DFT results

- AgAl<sub>8</sub>Sc<sub>2</sub> (space group #123): r2SCAN DOS(E<sub>F</sub>) 0.36 per eV per atom
- Sc2WRh9 (space group P4/mmm): r2SCAN DOS(E<sub>F</sub>) 0.88 per eV per atom